CuAl2Si2As5 (space group P1), (310) surface
functional: DFT (r2SCAN)
remark: may be polar
surface energy σ: 0.9 J/m2

TiBeLa3S7 (space group P63, No. 173)
functional: r2SCAN+U
lowest Γ-point optical vibrational wavenumber: -180 cm-1

HfPbF6 (space group Cmme, No. 67)
functional: DFT (r2SCAN)
ΔHf: -3.6 eV per atom

Fe5Ta4Sb4 (space group P-43m, No. 215)
functional: DFT (r2SCAN)
net magnetization: 0.2 μB per atom